Computed values

## TiZnO2Cl2 [Pmm2]
PBE+D3(BJ) results
wavenumber of the lowest-lying optical phonon at the Brillouin zone centre (negative if imaginary): 12.72 cm⁻¹